First-principles data

| crystal | symmetry | system | theory | remark | highest phonon wavenumber at q = 0 (without LO–TO splitting) [cm⁻¹] |
|---|---|---|---|---|---|
| AlGa3P4 | P-43m | -1.5% biaxial strain in the (001) plane | GFN1-xTB (tight binding) | without LO-TO splitting | 375 |
| SnSe2 | - | 2D form | DFT-LDA | without LO-TO splitting | 265 |
| cubic In3BaNaP4 | P-43m, No. 215 | - | PBE+D4 | doubtful; without LO-TO splitting | 373 |
| TiSnO | P3m1 | - | GGA-PBE | without LO-TO splitting | 481 |
| MoSeTe | - | 2D form, -2.4% biaxial strain in its plane | GGA-PBEsol | without LO-TO splitting | 332 |
| monoclinic Ta2ScLaO8 | Cm, No. 8 | - | MACE-MPA-0+D3(BJ) (machine-learned potential) | without LO-TO splitting | 883 |
| ZnHgS2 | P-4m2 | - | PBEsol+D3(BJ) | without LO-TO splitting | 312 |
| hcp Cu | - | +2.4% biaxial strain in the (11-20) plane | GGA-PBE | without LO-TO splitting | 244 |